| crystal | symmetry | case | functional | remark | result |
|---|---|---|---|---|---|
| NbMoSe<sub>3</sub>Te | P-3m1 | Bi substituting for Se (Bi<sub>Se</sub>) (site 3 of 3), substitution level 1/18 | rVV10 | - | energy of substitution 1.78 eV |
| In<sub>5</sub>Ga<sub>2</sub>P<sub>3</sub>Sb<sub>4</sub> | Cm | - | DFT (r2SCAN) | - | lattice parameter a 7.535 Å; cell parameter along the b axis 4.350 Å; c-axis lattice parameter 25.25 Å |
| NbTi<sub>2</sub>SnS<sub>8</sub> | C2 | In substituting for Ti (In<sub>Ti</sub>) (site 1 of 2), substitution level 1/8 | v2-sregTM | - | electronic density of states near the Fermi level (within about 0.4 eV) 0.274 states/eV per atom |
| C14 TaCo2 | P63/mmc | Hf substituting for Co (site 1 of 2), 1 in 24 | DFT-PBEsol | - | electronic density of states near the Fermi level (within about 0.4 eV) 1.335 states/eV per atom; electron spin polarization in an energy window around E<sub>F</sub> -4.48 %; maximum local spin moment 0.731 Bohr magnetons |
| ZnIn<sub>6</sub>GeN<sub>8</sub> | Pm | neutral In monovacancy (V<sub>In</sub>) (site 6 of 6), 32 atoms per supercell | r2SCAN+D3(BJ)-ATM | - | calculated widest band gap in the vicinity of the Fermi level 0.370 eV; calculated occupied-unoccupied gap 0.370 eV |
| NiCuAl<sub>2</sub> | R3m | (11-20) slab, thickness t = 6.8 Å | DFT (LDA) | - | electronic density of states near the Fermi level (within about 0.2 eV) 0.680 states/eV per atom |
| In<sub>3</sub>Ga<sub>3</sub>Al<sub>2</sub>As<sub>8</sub> | Cm | Be substituting for Al (Be<sub>Al</sub>) (site 1 of 2), substitution level 1/6 | SevenNet-0 (machine-learned potential) | - | energy of substitution 0.81 eV |
| La<sub>3</sub>ZnIn<sub>2</sub> | P4/mmm | - | hybrid DFT (HSE06) | - | calculated electronic band gap 0.00 eV |
| Mg<sub>2</sub>Y<sub>2</sub>Cu | Ibam | - | BEEF-vdW | doubtful: it includes the strain energy of another functional's geometry | heat of formation -0.11 eV per atom |
| BaMgBi<sub>2</sub>O<sub>5</sub> | Immm | - | MACE-MPA-0 (machine-learned potential) | - | volume 15.5 Å^3/atom |
| Fe<sub>7</sub>Pt<sub>3</sub>Ni<sub>2</sub> | P2/m | W substituting for Fe (W<sub>Fe</sub>) (site 4 of 5), substitution level 1/14 | hybrid DFT (HSE06) | - | electronic density of states near the Fermi level (within about 0.4 eV) 0.336 states/eV per atom; electron spin polarization in an energy window around E<sub>F</sub> -22.34 %; maximum local spin moment 3.447 Bohr magnetons |
| Zr<sub>2</sub>TiO<sub>4</sub> | Fmmm | - | r2SCAN+rVV10 | doubtful | optical constant k at λ = 589 nm 3.643 |
| V<sub>7</sub>Pt | I4/mmm | (100) slab, thickness t = 8.4 Å | DFT (r2SCAN) | - | work function Φ 4.76 eV |
| zeta′-Au<sub>5</sub>Sn | - | Rh substituting for Sn (Rh<sub>Sn</sub>), substitution level 1/4 | DFT-PBEsol | - | electronic density of states near the Fermi level (within about 0.4 eV) 0.381 states/eV per atom |
| CuAsSe2 | - | (100) film, about 8 Å thick (on the ordered crystal's own axes), with Bi for the outermost As | HISS | - | ionization potential (IP) 4.94 eV |
| Ti<sub>2</sub>NbIn | Fm-3m | - | DFT (r2SCAN) | - | volume 17.9 Å^3/atom |
| MgSc<sub>2</sub>Hf | R-3m | - | DFT (LDA) | doubtful: it includes the strain energy of another functional's geometry | heat of formation 0.04 eV per atom |
| half-Heusler TmPtSb | - | - | DFT (r2SCAN) | - | electronic density of states near the Fermi level (within about 0.2 eV) 2.922 states/eV per atom; average band velocity magnitude at E<sub>F</sub> 0.646 10⁵ m/s; electron spin polarization in an energy window around E<sub>F</sub> -92.58 %; maximum local spin moment 1.714 Bohr magnetons |
| RuIr3 | R-3m | (11-20) surface, 5.4 Å film | DFT-PBEsol | - | electronic density of states near the Fermi level (within about 0.2 eV) 1.332 states/eV per atom |
| Ga2B5P6Sb | R3m | neutral Ga vacancy (4-fold site), 42-atom cell, from the pure elements | PET-OMAD-S (machine-learned potential) | - | E<sub>f</sub> 1.65 eV |
| Cu3Al5 | C2/m | (100) surface, 4.6 Å film | AM05 | doubtful | electronic density of states near the Fermi level (within about 0.2 eV) 0.325 states/eV per atom |
| Mn<sub>3</sub>Fe<sub>3</sub>Co | R3m | - | DFT-PBEsol | not the ground state | electronic density of states near the Fermi level (within about 0.2 eV) 1.502 states/eV per atom; electron spin polarization in an energy window around E<sub>F</sub> -4.36 %; maximum local spin moment 0.790 Bohr magnetons |
| MgIrNiGa | F-43m | Pd substituting for Ni (Pd<sub>Ni</sub>), substitution level 1/8 | DFT-PBEsol | - | energy of substitution -0.68 eV |
| WMoGe<sub>2</sub> | P-6m2 | (11-20) slab, thickness t = 7.9 Å | DFT-PBEsol | - | work function Φ 4.47 eV |